Task: estimate the HSE06 result for Na2LiScCl6 [R3].
Answer: calculated largest spacing between adjacent energy levels near the Fermi level 5.689 eV and calculated energy separation between the highest filled and lowest empty states 5.689 eV

Task: estimate the EAM (force field) result for W2Pt6Cu3Ag [I4mm, #107].
Answer: V/N 14.5 Å^3/atom

Q: What does MS1 give for Pb2CdS3 [Cmcm, #63]?
A: The calculated Eg (direct) is 1.222 eV.

Q: What does SG4 give for C on the P site (site 3 of 4) in Ga2AlP2As [P3m1, #156] (sublattice concentration 1/12) (remark: doubtful)?
A: The energy of substitution is 2.79 eV.

Q: What does r2SCAN give for As on the Mo site in scheelite-type SrMoO4 (sublattice concentration 1/4) (remark: doubtful: two programs disagree under PBEsol)?
A: The energy of substitution is 5.38 eV.

Task: estimate the r2SCAN result for Cu3AuAg2In4Sn2 [Fmm2, #42].
Answer: calculated band gap 0.00 eV

Task: estimate the r2SCAN result for TiNiSi [P-62m, #189].
Answer: length of lattice vector a 6.056 Å and length of lattice vector c 3.668 Å

Task: estimate the GAM result for FeAs2O [Pmc21, #26].
Answer: largest on-site spin moment 3.295 Bohr magnetons

Q: What does r2SCAN give for the (110) surface of GeTe [P4/m] (13.8 Å film)?
A: The surface formation energy is 0.19 J/m2.

Task: estimate the PBEsol result for a (001) thin film of ScZrBi (film thickness ~8 Å, plane indexed on the ordered lattice).
Answer: work function 2.95 eV

Task: estimate the HSE06 result for the (010) surface of RuIrCo4 [Amm2, #38] (slab thickness = 7.8 Å).
Answer: largest on-site spin moment 2.240 Bohr magnetons

Task: estimate the r2SCAN result for Ni on the B site in Mg3BN3 [P4/mmm, #123] (sublattice concentration 1/4).
Answer: calculated largest spacing between adjacent energy levels near the Fermi level 1.241 eV and calculated energy separation between the highest filled and lowest empty states 0.000 eV

Q: What does PBEsol give for a neutral missing Au atom (site 1 of 2) in Au2Cu4Sn5Bi [P3m1, #156] (36-atom supercell)?
A: The DOS within ~0.4 eV of EF is 0.363 states/eV per atom.

Q: What does PBEsol give for U3Fe2NiAl3 [P-62m, #189] (remark: doubtful)?
A: The length of lattice vector a is 6.544 Å and the length of lattice vector c is 3.897 Å.

Task: estimate the PBEsol result for the (010) surface of Nb2Mo3Si10 [Fmmm, #69] (slab thickness = 8.0 Å).
Answer: surface formation energy 2.32 J/m2

Q: What does DD-r2SCANH give for Ga on the Hf site in HfV2MoO10 [Pmn21, #31] (sublattice concentration 1/4)?
A: The calculated largest spacing between adjacent energy levels near the Fermi level is 3.072 eV, the calculated energy separation between the highest filled and lowest empty states is 3.072 eV, the net magnetic moment of the simulation cell (spin only) is 1 Bohr magnetons and the largest on-site spin moment is 0.555 Bohr magnetons.

Task: estimate the GAM result for In substituting for As in Cu3AsS4 [I-42m] (1 in 4).
Answer: DOS within ~0.4 eV of EF 0.414 states/eV per atom

Task: estimate the r2SCAN+rVV10 result for a neutral missing Ba atom in BaZrGeO5 [C2/c, #15] (32-atom supercell).
Answer: net magnetic moment of the simulation cell (spin only) 2 Bohr magnetons and largest on-site spin moment 0.457 Bohr magnetons

Q: What does HSE06 give for a neutral missing Pb atom (site 2 of 3) in Pb3CdSn3Te7 [P1, #1] (28-atom supercell)?
A: The calculated largest spacing between adjacent energy levels near the Fermi level is 0.598 eV and the calculated energy separation between the highest filled and lowest empty states is 0.000 eV.

Q: What does HSEsol give for the (001) surface of LaGa3 [C2/m] (13.9 Å film)?
A: The work function is 3.96 eV.

Q: What does r2SCAN give for the (101) surface of U2O2Te [I4/mmm] (3.7 Å film)?
A: The ionization potential is 2.23 eV.

Q: What does PBEsol give for Ti3MoFe2 [P4/mmm]?
A: The V/N is 13.4 Å^3/atom.

Q: What does HSE06 give for S substituting for Cl in BaVO3Cl [Pnma] (1 in 8)?
A: The energy of substitution is 3.26 eV.

Task: estimate the r2SCAN result for Zn on the Co site in A15 V3Co (sublattice concentration 1/8).
Answer: energy of substitution 0.83 eV

Task: estimate the r2SCAN result for PtAu5Ag4 [P4/mmm].
Answer: length of lattice vector a 2.868 Å, length of lattice vector c 20.84 Å, mass density 15.61 g/cm^3, average nearest-neighbor distance ⟨dNN⟩ 2.864 Å and shortest interatomic distance 2.854 Å

Task: estimate the HSE06 result for In substituting for Ti in TiAl2 [Cmmm] (1 in 12).
Answer: energy of substitution 2.83 eV

Q: What does vdW-DF3-opt2 give for a 2D sheet of Ga2TeSe?
A: The ionization potential is 5.66 eV.

Q: What does HSE06 give for the (110) surface of Ta2WMn [Fm-3m, #225] (slab thickness = 6.6 Å) (remark: doubtful: it includes the strain energy of another functional's geometry)?
A: The surface formation energy is 2.30 J/m2.

Task: estimate the N12-SX result for a neutral Te vacancy in Ag2HgSnTe4 [I-42m] (32-atom cell).
Answer: calculated largest spacing between adjacent energy levels near the Fermi level 0.592 eV and calculated energy separation between the highest filled and lowest empty states 0.592 eV

Task: estimate the PBEsol result for the (010) surface of Ta5Mo3 [C2/m] (8.0 Å film).
Answer: calculated band gap 0.00 eV

Task: estimate the r2SCAN result for Cs4Cl3Br [Pm-3m, #221].
Answer: length of lattice vector a 7.094 Å

Q: What does PBEsol give for Mn on the Sn site in chalcopyrite ZnSnAs2 (sublattice concentration 1/10)?
A: The length of lattice vector a is 5.805 Å, the length of lattice vector c is 11.66 Å, the average nearest-neighbor distance at the 4-coordinate dopant site is 2.378 Å and the volume change per atom is -1.935 %.